Computed values

r2SCAN run on NiAs-type BaO finished: mean net atomic charge of Ba from Bader analysis = 1.46 e, mean net atomic charge of O from Bader analysis = -1.46 e
r2SCAN run on hexagonal Sr2PdCuP2 (P-6m2) finished: mean net atomic charge of Sr from Bader analysis = 1.43 e, mean net atomic charge of Pd from Bader analysis = -0.56 e, mean net atomic charge of Cu from Bader analysis = -0.05 e, mean net atomic charge of P from Bader analysis = -1.12 e
r2SCAN run on triclinic ZnPO3F (P-1) finished: mean net atomic charge of Zn from Bader analysis = 1.46 e, mean net atomic charge of P from Bader analysis = 3.91 e, mean net atomic charge of O from Bader analysis = -1.51 e, mean net atomic charge of F from Bader analysis = -0.83 e
r2SCAN run on tetragonal Pd3Se2S (P42/mbc) finished: mean net atomic charge of Pd from Bader analysis = 0.27 e, mean net atomic charge of Se from Bader analysis = -0.20 e, mean net atomic charge of S from Bader analysis = -0.40 e
r²SCAN+rVV10 run on orthorhombic Ba3Te2Se (Immm) finished: mean net atomic charge of Ba from Bader analysis = 1.42 e, mean net atomic charge of Te from Bader analysis = -1.40 e, mean net atomic charge of Se from Bader analysis = -1.46 e
r2SCAN run on hexagonal Ca3Pd2In3Ge (P-62m) finished: mean net atomic charge of Ca from Bader analysis = 1.37 e, mean net atomic charge of Pd from Bader analysis = -1.31 e, mean net atomic charge of In from Bader analysis = -0.14 e, mean net atomic charge of Ge from Bader analysis = -1.07 e
r²SCAN+U run on Ni2CrTi3(PO4)6 (R3) finished: mean net atomic charge of Ni from Bader analysis = 1.46 e, mean net atomic charge of Cr from Bader analysis = 2.01 e, mean net atomic charge of Ti from Bader analysis = 2.38 e, mean net atomic charge of P from Bader analysis = 3.91 e, mean net atomic charge of O from Bader analysis = -1.48 e
r²SCAN+U run on orthorhombic CaCrO(AsO4) (P212121) finished: mean net atomic charge of Ca from Bader analysis = 1.65 e, mean net atomic charge of Cr from Bader analysis = 1.88 e, mean net atomic charge of As from Bader analysis = 2.82 e, mean net atomic charge of O from Bader analysis = -1.27 e
r2SCAN run on triclinic Sr16Ru15O48 (P-1) finished: mean net atomic charge of Sr from Bader analysis = 1.63 e, mean net atomic charge of Ru from Bader analysis = 1.90 e, mean net atomic charge of O from Bader analysis = -1.14 e
r2SCAN run on tetragonal TaNb2Zn (P4mm) finished: mean net atomic charge of Ta from Bader analysis = 0.26 e, mean net atomic charge of Nb from Bader analysis = 0.21 e, mean net atomic charge of Zn from Bader analysis = -0.69 e
r²SCAN+U run on rhombohedral LiNi2TeO6 (R3) finished: mean net atomic charge of Li from Bader analysis = 0.91 e, mean net atomic charge of Ni from Bader analysis = 1.42 e, mean net atomic charge of Te from Bader analysis = 3.38 e, mean net atomic charge of O from Bader analysis = -1.19 e
r2SCAN run on orthorhombic Ti2MoC3 (Pnma) finished: mean net atomic charge of Ti from Bader analysis = 1.77 e, mean net atomic charge of Mo from Bader analysis = 1.58 e, mean net atomic charge of C from Bader analysis = -1.71 e